DFT results

a-Al2O3 (7.2 F/nm²), F atom (bonded to Al of the surface) of reacted XeF2 (split into Xe (with no bond to the surface) and 2 × F (on Al)), at a coverage of 0.90/nm² by HSE06 ΔSCF on r2SCAN+rVV10 geometries (remark: its lab check passed, but had no case like this; one small patch, and a learned potential made the glass; the surface is metastable, as it has a lower form; other products may be lower) → F 1s BE (vs. E_vac of the adsorbate-free surface, one-point calibration to experiment) 690.64 eV
α-quartz SiO2(0001) slab at a geminal hydroxyl coverage of 9.7 OH/nm², etch step (*O)SiCl3 + HCl(g) + H2O(g) → *OH + H2O(g) + SiCl4(g) (HCl breaking the last Si-O back bond, with H2O as the proton's relay; once the site has reacted with 1 HCl), periodic slab with a lateral area of 1.44 nm² by rev-vdW-DF2//r2SCAN+rVV10 (remark: r2SCAN+rVV10 missed its lab check on barriers; a lower adsorbed state, with the proton already passed, may exist) → activation barrier relative to the adsorbed reactants 1.21 eV
the gas-phase oxidative addition Ru(tmm)(CO)2 + HI → RuH(tmm)I(CO)2, tmm: trimethylenemethane by PW6B95-D3(BJ) on a saddle from the learned potential OrbMol-v2 (remark: not checked against measurements; DFT didn't confirm this saddle) → transition-state electronic energy relative to the separated reactants (triplet path) 112.6 kJ/mol
gaseous Ta(NtBu)H2, name: (tert-butylimido)dihydridotantalum by binary-encounter-Bethe (BEB) theory on Hartree-Fock orbitals with an ωB97M-V threshold (remark: not checked against measurements; Hartree-Fock's electronic state may differ from DFT's) → Maxwellian electron-impact ionization rate coefficient at T_e = 2 eV 6.9e-16 m³/s, Maxwellian electron-impact ionization rate coefficient at T_e = 3 eV 4.6e-15 m³/s, Maxwellian electron-impact ionization rate coefficient at T_e = 5 eV 2.7e-14 m³/s, Maxwellian electron-impact ionization rate coefficient at T_e = 10 eV 1.3e-13 m³/s
amorphous Ga-Zn oxide (Ga:Zn = 1:5), O atom (neighbours Zn at 1.87 Å (which has 2 O), Zn at 2.01 Å (4 O), Zn at 2.05 Å (4 O), Zn at 2.12 Å (4 O); 3.01 Å from the defect) at an O vacancy (charge +1; the missing O was bonded to 4 Zn; nearest metals Zn at 1.7 Å, Zn at 1.9 Å, Zn at 2.1 Å, Zn at 2.5 Å and Zn at 3.4 Å) by r2SCAN meta-GGA (remark: not checked against measurements; a learned potential made the glass; this form is never the stable one in HSE06) → contact hyperfine parameter for O-17 -19.2 MHz, principal ¹⁷O HFCC (smallest in magnitude) -9.5 MHz, principal ¹⁷O hyperfine coupling constant of intermediate magnitude -9.7 MHz, oxygen-17 principal hyperfine parameter A of largest magnitude -38.3 MHz
Ge–Ge bond scission by NH2O⁻ in water for the germanium model cluster GeH2(GeH3)–GeH3, 3 more waters included explicitly, 1 mol dm⁻³ etchant, proceeds directly with no adduct by ωB97M-V/SMD//B3LYP-D4 (remark: this method missed its lab check) → Gibbs free energy of the reactant complex relative to the separated reactants at 25 °C 18.8 kJ/mol, relative Gibbs energy ΔG of the intermediate (bond cleaved, incoming group bound to the central atom, 25 °C, separated reactants as zero) 71.6 kJ/mol, free energy of the hydrogen-transfer transition state TS2 with respect to the isolated reactants at 25 °C 116.6 kJ/mol, relative Gibbs energy of the post-reaction complex (25 °C, separated reactants as zero) 33.9 kJ/mol
a-In–Ga–Zn–O with cation ratio In:Ga:Zn = 1:3:2, O atom (bonded to 1 In and 3 Zn; 3.99 Å from the defect) at interstitial H (charge +1; as a hydroxyl; nearest metals Zn at 2.4 Å, Zn at 2.5 Å, In at 2.6 Å, Zn at 2.7 Å and Zn at 3.0 Å) by HSE06 on r2SCAN geometries (remark: such values missed their lab check; a learned potential made the glass) → ¹⁷O quadrupolar coupling constant C_Q -3.33 MHz
low-density a-InGaZnO4 (ρ = 5.53 g/cm³), O atom (bonded to 1 In, 1 Ga and 1 Zn at 1.85 to 2.10 Å), defect-free, melt-quenched sample 5 by r2SCAN with semicore states (remark: such values missed their lab check; a learned potential made the glass) → ¹⁷O quadrupolar coupling constant C_Q 6.82 MHz
CCCHO* → CCCO* + H* on Cu(111) by harmonic transition-state theory on RPBE//rev-vdW-DF2 → log10 k_f(200 °C) in s⁻¹ 3.9, log10 k_f(300 °C) in s⁻¹ 5.6, log10 k_f(400 °C) in s⁻¹ 6.7, lg(k_rev/s⁻¹) at 300 °C, site-normalised, unit coverages 3.7
single Ag adatom at a triangular-microfacet step edge (B step) on the (0001) face of Co by transition-state theory on RPBE (remark: the same calculation in r2SCAN+rVV10 missed its lab check on barriers) → hopping rate per path along the step edge, at its foot, at 25 °C 1.4e+08 s⁻¹, hopping rate per path along the step edge, at its foot, at 100 °C 8.8e+08 s⁻¹, hopping rate per path along the step edge, at its foot, at 250 °C 7.2e+09 s⁻¹, hopping rate per path along the step edge, at its foot, at 400 °C 2.3e+10 s⁻¹
Si, substitutional zinc impurity adjacent to a substitutional antimony impurity, charge -1, atom: Zn with 3 Si at 2.32 Å and 1 Sb at 2.57 Å, part of the defect by r2SCAN ΔSCF (remark: such values missed their lab check, which had only other elements; one k-point can split like atoms by about 0.3 eV) → Zn 2p BE shift referenced to the zinc-on-silicon defect with charge -2 0.55 eV, initial-state Zn 2p binding-energy shift with respect to the Zn_Si defect with charge -2 0.42 eV, final-state component of the Zn 2p CLS (vs. Zn_Si with q = -2) 0.13 eV
a-In–Ga–Zn–O with cation ratio In:Ga:Zn = 3:1:1, In atom (bonded to 5 O and 1 H; to 5 O without the defect; 1.88 Å from the defect) at interstitial H (charge -1; as H on metal; nearest metals Zn at 1.7 Å, In at 1.9 Å, Zn at 2.3 Å, In at 2.7 Å and In at 3.3 Å) by r2SCAN meta-GGA (remark: not checked against measurements; a learned potential made the glass; usually not the lowest form at this charge; includes a lasting rearrangement of the glass; without the cell's charged background, about 0.2 eV higher per unit of positive charge; with the core hole its sign may differ) → initial-state In 1s core-level binding energy shift relative to the In average in the defect-free film -0.40 eV, change in the atom's initial-state In 1s binding energy on introducing the defect -0.36 eV
ferroelectric orthorhombic HfO2, hafnium-site silicon, ground-state configuration in each charge state by r2SCAN meta-GGA (remark: not checked against measurements) → trace of the relaxation volume tensor for q = -1, E_F at the VBM 3.1 Å³, relaxation volume of the defect with charge -1, electron chemical potential at the CBM 1.3 Å³
the gas-phase dissociative ionization e⁻ + Si(nBu)Cl2 → SiCl2⁺ + nBu + 2 e⁻ by r2SCAN-D4//ωB97X-D3(BJ) (remark: not checked against measurements) → 0 K thermochemical limit for the reaction 11.33 eV
amorphous oxide of Ga and Zn in the atomic ratio 5:1, Ga atom (bonded to 4 O; 3.94 Å from the defect) at interstitial H (charge -1; as H on metal; nearest metals Zn at 1.7 Å, Ga at 1.7 Å, Zn at 3.1 Å, Ga at 3.2 Å and Zn at 3.2 Å) by r2SCAN meta-GGA (remark: such values missed their lab check; a learned potential made the glass; usually not the lowest form at this charge; includes a lasting rearrangement of the glass) → ⁷¹Ga quadrupole coupling C_Q (eQV_zz/h) 15.7 MHz, electric field gradient asymmetry parameter 0.46
the gas-phase ion-pair formation e⁻ + RuHCl → RuH⁺ + Cl⁻ + e⁻ by PBE0-D3(BJ)//ωB97X-D3(BJ) (remark: not checked against measurements; a ground state's spin is unsure) → 0 K thermochemical limit for the reaction 8.24 eV